Simulation summary

Task: estimate the r2SCAN+SOC result for PtPd5 (C2/m).
Answer: DOS near E_F (about ±0.4 eV) 1.596 states/eV per atom

Task: estimate the r2SCAN result for Bi incorporated on the Sn sublattice (BiSn) in CdGa2SnO6 (C2/c) (1 in 4).
Answer: substitution energy E_sub 2.77 eV

Task: estimate the HSE06 result for Sr4SiGeO8 (Pc).
Answer: energy of mixing ΔE_mix (reference states: Sr2SiO4 and Sr2GeO4, both in space group P21/c) 4.110 meV per atom

Q: What does HSE06 give for Ca incorporated on the Mg sublattice (CaMg) (site 2 of 2) in MgS (Pmmn) (1 in 24)?
A: The lattice constant a is 4.059 Å, the unit-cell parameter b is 12.47 Å, the c-axis length is 5.880 Å, the average bond length at the dopant site (4 nearest neighbors) is 2.678 Å and the per-atom volume change ΔV/V_0 is 1.205 %.

Task: estimate the revTPSS result for SrSiO3 (R-3m).
Answer: conduction-band effective mass 0.42 m0

Q: What does HSE06 give for RbNa2TaSe4 (100) (I-42m) (7.5 Å film)?
A: The VBM depth below vacuum is 6.27 eV.

Q: What does optB88-vdW give for Ni incorporated on the Pt sublattice (NiPt) (4-fold site) in Ba2Pt3CuGe4 (C222) (1 in 9)?
A: The DOS near E_F (about ±0.4 eV) is 0.518 states/eV per atom.

Task: estimate the r2SCAN result for the (010) surface of V5Ni (Cmmm) (18.1 Å film).
Answer: work function 4.74 eV

Q: What does r2SCAN give for CoNi2Al4 (C2/m)?
A: The lattice constant a is 8.794 Å, the unit-cell parameter b is 3.118 Å, the c-axis length is 6.232 Å, the theoretical density is 5.547 g/cm3, the mean nearest-neighbor separation is 2.424 Å and the cell angle beta (conventional cell) is 95.14 deg.

Q: What does LDA give for Br incorporated on the Se sublattice (BrSe) (next to 3 Pt) in Pt3NiSe8 (R-3m) (1 in 32)?
A: The DOS near E_F (about ±0.4 eV) is 0.298 states/eV per atom.

Task: estimate the AM05 result for the (100) surface of PtAl3 (Pnma) (10.2 Å film).
Answer: DOS near E_F (about ±0.2 eV) 0.365 states/eV per atom

Q: What does PBEsol give for RuRhFe2P4 (Pm)?
A: The lattice constant a is 5.224 Å, the unit-cell parameter b is 3.184 Å, the c-axis length is 5.848 Å, the theoretical density is 7.504 g/cm3, the mean nearest-neighbor separation is 2.226 Å and the cell angle beta (conventional cell) is 90.25 deg.

Q: What does HSE06 give for GeS2 (Fdd2)?
A: The calculated widest band gap in the vicinity of the Fermi level is 3.539 eV and the calculated occupied-unoccupied gap is 3.539 eV.
In the lab, GeS2 (amorphous) shows an optical gap of 3.07 eV (298 K, Tauc gap).

Task: estimate the TM result for a neutral vacant N site (VN) (site 4 of 5) in Ga3Al3N5P (Pm) (24-atom cell, from the pure elements) (remark: doubtful: it includes the strain energy of another functional's geometry).
Answer: ΔE_f 3.11 eV

Task: estimate the r2SCAN result for CoNbGe2 (100) (P4/nmm) (7.4 Å film).
Answer: work function 4.51 eV

Q: What does LDA give for the (100) surface of HfNb2N (P4/nmm) (9.7 Å film)?
A: The DOS near E_F (about ±0.2 eV) is 0.888 states/eV per atom.

Task: estimate the DSH result for MgGeP2 (I-42d).
Answer: calculated widest band gap in the vicinity of the Fermi level 2.171 eV and calculated occupied-unoccupied gap 2.171 eV
In experiments on MgGeP2 (sphalerite, F-43m), the band gap is 2.0 eV.

Q: What does HSE06+D3 give for ordered Hf0.6Zr0.4S1.8Te0.2 (Cm)?
A: The avg. interlayer spacing is 6.209 Å.

Q: What does WC give for CuAl2-type Ta2Ni (100) (I4/mcm) (12.3 Å film)?
A: The DOS near E_F (about ±0.2 eV) is 1.081 states/eV per atom.

Q: What does r2SCAN+SOC give for Sr2RuH6 (Fm-3m)?
A: The formation energy per atom is -0.70 eV/atom.

Task: estimate the r2SCAN result for Ta4Cr3 (P6/mmm).
Answer: DOS near E_F (about ±0.4 eV) 0.762 states/eV per atom

Q: What does PBEsol+DMFT give for Ir incorporated on the Co sublattice (IrCo) in MgCoGe (P4/nmm) (1 in 8)?
A: The maximum long-time d-shell magnetic moment in the paramagnetic phase is 0.183 μB and the instantaneous d-shell moment (maximum over sites) is 1.373 μB.

Q: What does LDA give for Cd incorporated on the Cr sublattice (CdCr) in MgMnCr4Se8 (I-4m2) (1 in 8)?
A: The net magnetic moment of the simulation cell (spin only) is 30 μB and the highest spin magnetic moment among all atomic sites is 4.510 μB.

Task: estimate the PBEsol result for Au5Cu4Ge (101) (P4/mmm) (12.2 Å film).
Answer: calculated band gap 0.00 eV

Q: What does WC give for the (100) surface of SrMgIn3 (I-4m2) (4.7 Å film)?
A: The work function is 3.16 eV.

Task: estimate the r2SCAN result for a neutral vacant Ag site (VAg) in Pd2AgZn (P4/mmm) (32-atom cell).
Answer: DOS near E_F (about ±0.4 eV) 0.239 states/eV per atom

Q: What does MACE-MPA-0 (machine-learned potential) give for Zr3Rh2PdAlIn2 (Amm2)?
A: The formation energy per atom is -0.71 eV/atom.

Q: What does r2SCAN give for the (10-10) surface of Pb3Sn3S2Se4 (P-3m1) (7.3 Å film)?
A: The surface energy per unit area is 0.28 J/m2.

Q: What does HSE12s give for the (010) surface of Ba2HgAsSb (P21/m) (14.1 Å film)?
A: The calculated band gap is 1.18 eV.

Task: estimate the PBEsol result for a (10-10)-oriented film of Nb4V2C3 (about 9 Å thick ({11-20} on the underlying hexagonal axes), with Ta for the outermost Nb).
Answer: mean nearest-neighbor separation 2.050 Å, z_max − z_min of the atomic positions 7.547 Å and distance from a substituted site to the nearest host atom in the film 2.083 Å

Task: estimate the PBEsol result for Al2Ga3NP4 (C2).
Answer: calculated band gap 1.43 eV

Task: estimate the HSE06 result for La2InGe2 (P4/mbm).
Answer: DOS near E_F (about ±0.4 eV) 0.405 states/eV per atom